We ran r²SCAN+rVV10 on one tungsten atom on free-standing monolayer 1H-WS2 with oxygen in place of one sulfur of the upper face (at the site where it settles coming from above) and found that its Bader charge of W is 1.05 e, its Hirshfeld moment of W is 2.31 μB, its net spin moment is 4 μB, its shortest W-O distance is 1.87 Å, its shortest W-S distance is 2.43 Å and its shortest W-W distance is 2.51 Å. We ran DFT-r2SCAN on an extra W atom in amorphous Pd78Cu6Si16 (relaxed from the largest voids, mean over sites) (remark: a learned potential made the glass) and found that its Bader charge of W (at rest) is 1.17 e, its Bader volume of W (at rest) is 13.4 Å³, its magnetic moment of W (at rest) is 0.0 μB and its distance from W to its nearest atom (at rest) is 2.46 Å. When a surface W atom (bonded to 10 W, and to I of the adsorbate; level with the adsorbate-free surface's top heavy atom; one of 4 alike) beside intact adsorbed HfI4 on bare W(110) (coverage 0.88 per nm²) is calculated with r²SCAN on r²SCAN+rVV10 geometries (remark: partly dissociated, with a bond stretched by over 18%), the Bader charge of W (ground state) is 0.04 e and the Bader charge of W (with the core hole, counting its charge) is -0.54 e. We ran DFT-r2SCAN on a W atom (bonded to 3 O at 2.11 to 2.46 Å and 7 W at 2.65 to 3.23 Å; in the electrode's outer plane) in a stack of monoclinic HfO2(010) between W(110) electrodes with 5.6 more O per nm² (remark: one small model of the interface) and found that its Bader charge of W (ground state) is 0.68 e. We ran DFT-r2SCAN on the W_Mo defect in MoN (Pnma) and found that its Bader charge of W is 1.75 e, its magnetic moment of W is 0.0 μB, its relaxation volume is 0.4 Å³, its shortest W-N distance is 2.13 Å and its shortest W-Mo distance is 2.60 Å. We ran DFT-r2SCAN on C_S-C_S in 2H-WS2 (P63/mmc) (2H stacking, cell parameters taken from experiment, defect charge 0) and found that its Bader charge of W (mean over 3 atoms 1.8 Å from the defect's centre) is 1.54 e and its Bader charge of S (mean over 11 atoms 3.5 Å from the defect's centre) is -0.70 e. We ran DFT-r2SCAN on Cl_Se-O_Se in 2H-WSe2 (2H stacking, cell parameters taken from experiment, defect charge +1) and found that its Bader charge of W (mean over 3 atoms 1.8 Å from the defect's centre) is 1.32 e, its Bader charge of Se (mean over 6 atoms 3.5 Å from the defect's centre) is -0.53 e and its Bader charge of Se (mean over 5 atoms 3.8 Å from the defect's centre) is -0.52 e. When single W atom on freestanding 1H-phase MoTe2 monolayer with two Te vacancies on opposite faces at nearest sites (at its adsorption site) is calculated with r²SCAN+rVV10, the Bader charge of W is 0.12 e, the Hirshfeld moment of W is 0.03 μB, the net spin moment is 0 μB, the shortest W-Mo distance is 2.39 Å and the shortest W-Te distance is 3.10 Å. When substitutional W solute on the Rh site at a coherent (111) twin boundary in Rh (Fm-3m) is calculated with DFT-r2SCAN, the Bader charge of W (on the site nearest the fault plane) is 1.17 e, the distance from W to its nearest atom (on the site nearest the fault plane) is 2.662 Å, the Bader charge of W (far from the fault) is 1.18 e, the distance from W to its nearest atom (far from the fault) is 2.666 Å and the relaxation volume (far from the fault) is 1.8 Å³. When single W atom on free-standing graphene with a six-atom vacancy (one ring removed) whose 6 edge atoms are each terminated by one H (at its adsorption site) is calculated with r²SCAN+rVV10, the Bader charge of W is 0.70 e, the Hirshfeld moment of W is 3.69 μB, the net spin moment is 4 μB and the shortest W-C distance is 2.18 Å. We ran DFT-r2SCAN on an added W atom in a-Ru37Ta37N26 (relaxation started from the biggest holes in the network, averaged over sites) (remark: a learned potential made the glass) and found that its Bader charge of W (at rest) is 1.00 e, its Bader volume of W (at rest) is 14.3 Å³, its magnetic moment of W (at rest) is 0.0 μB and its distance from W to its nearest atom (at rest) is 2.05 Å. We ran DFT-r2SCAN on W on Hf's site in amorphous Hf41Si11N48 (mean over sites) (remark: a learned potential made the glass) and found that its Bader charge of W is 1.23 e, its Bader volume of W is 15.7 Å³, its magnetic moment of W is 0.1 μB and its distance from W to its nearest atom is 2.06 Å.